Computed values

Formula  Space group  Functional  Result
Sr2BiSbO6  C2/m  r2SCAN shifted to the HSE06 gap  refractive index for 589 nm light polarised parallel to the b-axis 2.15; refractive index at 589 nm in a direction 5° from the a axis 2.16; refractive index (589 nm, nearly ⊥ ab plane) 2.20
Ca4AsS2Br  I4/mmm  r2SCAN+rVV10 shifted to the HSE06 gap  refractive index for 589 nm light polarised normal to the c axis 2.53; refractive index n_c at 589 nm 2.59
TlInCl4  I41/amd  r2SCAN+rVV10 shifted to the HSE06 gap  refractive index for 589 nm light polarised normal to the c axis 1.80; refractive index n_c at 589 nm 1.81
Ba2UF8  I4/mmm  r2SCAN+U shifted to the HSE06 gap  refractive index for 589 nm light polarised normal to the c axis 1.48; refractive index n_c at 589 nm 1.49